Computed values

S out-diffusion at Si-terminated NbSi<sub>2</sub>(10-12), initial state: most stable subsurface site down to 2.15 Å, final state: most stable surface site, 1.0 S atoms nm⁻² | BEEF-vdW on rescaled rev-vdW-DF2 geometries (remark: not checked against measurements; a host atom moved far off its site; metastable, as a structure with a displaced host atom lies over 1 eV lower; a lower route may have been missed; the saddle leads to a state with a displaced host atom) | overall energy barrier without zero-point correction: 0.19 eV
gaseous Li(OAc), name: (acetato)lithium | binary-encounter-Bethe (BEB) theory on G0W0 levels//ωB97X-D3(BJ) (remark: not checked against measurements) | Maxwellian-averaged ionization rate coefficient at an electron temperature of 2 eV: 2.1e-16 m³/s | Maxwellian-averaged ionization rate coefficient at an electron temperature of 3 eV: 1.8e-15 m³/s | Maxwellian-averaged ionization rate coefficient at an electron temperature of 5 eV: 1.2e-14 m³/s | Maxwellian-averaged ionization rate coefficient at an electron temperature of 10 eV: 6.5e-14 m³/s